DFT results

Task: estimate the DFT (r2SCAN) result for rhombohedral LiSr<sub>6</sub>Al<sub>6</sub>TaO<sub>18</sub> (R-3).
Answer: bulk modulus K 62 GPa

Q: What does r2SCAN+rVV10 give for tetragonal CdCr<sub>2</sub>Te<sub>3</sub> (I-4m2)?
A: The bulk modulus K is 46 GPa.

Task: estimate the DFT (r2SCAN) result for monoclinic ordered Cs<sub>3</sub>In<sub>0.5</sub>Ga<sub>0.5</sub>Sb<sub>2</sub> (P2<sub>1</sub>/m).
Answer: bulk modulus K 11 GPa

Q: What does r2SCAN+rVV10 give for trigonal BaMg<sub>2</sub>Bi<sub>2</sub> (P-3m1)?
A: The bulk modulus K is 37 GPa.